First-principles data

[PBEsol] Cu2Ti (10-10) [P6_3/mmc, #194], 12.5 Å film: mean density of states in a window of roughly ±0.2 eV centred on EF = 1.073 states/eV per atom, near-EF spin polarization = 17.08 %, largest local magnetic moment (spin contribution) = 0.900 Bohr magnetons
[LDA] CeCu2Si2 (100) [I4/mmm, #139], 8.1 Å film: mean density of states in a window of roughly ±0.2 eV centred on EF = 2.728 states/eV per atom
[HSE06] CuInMgTi [P4mm, #99]: mean density of states in a window of roughly ±0.2 eV centred on EF = 0.506 states/eV per atom, mean Fermi velocity ⟨vF⟩ = 3.836 10⁵ m/s
[PBEsol] BaNiGe [Cmce], (001) surface, 15.4 Å film: mean density of states in a window of roughly ±0.2 eV centred on EF = 0.903 states/eV per atom
[rMS-RPBEl] LaNiCuAl2 [P4/nmm], (100) surface, 10.6 Å film: mean density of states in a window of roughly ±0.2 eV centred on EF = 0.792 states/eV per atom
[r2SCAN] Au2Pt3, film, in (0001) orientation,, about 12 Å thick ({111} on the underlying cubic axes), with Ni for the outermost Pt: mean density of states in a window of roughly ±0.2 eV centred on EF = 0.801 states/eV per atom, near-EF spin polarization = -55.91 %, largest local magnetic moment (spin contribution) = 1.029 Bohr magnetons
[r2SCAN+SOC] AlBaMgPd (11-20) [R3m, #160], 4.5 Å film: mean density of states in a window of roughly ±0.2 eV centred on EF = 0.985 states/eV per atom
[HSEsol] AgCa2, film, in (10-10) orientation,, about 7 Å thick, with Mg for the outermost Ca: mean density of states in a window of roughly ±0.2 eV centred on EF = 0.602 states/eV per atom
[optPBE-vdW] Ca2IrZn6 (0001) [P-3m1, #164], 11.9 Å film (remark: doubtful): mean density of states in a window of roughly ±0.2 eV centred on EF = 0.475 states/eV per atom
[HISS] Ti3Cu4Ge2 [P-62m], (10-10) surface, 21.2 Å film: mean density of states in a window of roughly ±0.2 eV centred on EF = 0.333 states/eV per atom
[PBEsol] MgNNi [P4/mmm, #123]: mean density of states in a window of roughly ±0.2 eV centred on EF = 0.602 states/eV per atom, mean Fermi velocity ⟨vF⟩ = 3.597 10⁵ m/s, near-EF spin polarization = -4.06 %, arithmetic mean of the Voigt and Reuss shear moduli = 72.75 GPa, E_VRH = 185.6 GPa, elastic stiffness c11 = 183.5 GPa
[PBEsol] Sc6Sn2O [P-3m1], (0001) surface, 10.2 Å film: mean density of states in a window of roughly ±0.2 eV centred on EF = 1.335 states/eV per atom